{"compound": "nitrogen substituting for oxygen near the interface of amorphous HfO2 on amorphous InGaZn4O7", "system": "mixed Ga/In/Zn coordination (1/1/2), 1.9 Å inside a-InGaZn4O7 from interface 2", "method": "r2SCAN", "remark": "one site in one model; one charge is only metastable; the glass itself may hold the carrier; includes a wider rearrangement of the stack; not converged with the cell's size; the same calculation in HSE06 missed its lab check", "Fermi level above the amorphous InGaZn4O7 VBM at which charge states +3 and +2 have equal formation energy [eV]": 2.14, "Fermi level above the amorphous InGaZn4O7 VBM at which charge states +1 and 0 have equal formation energy [eV]": -0.13}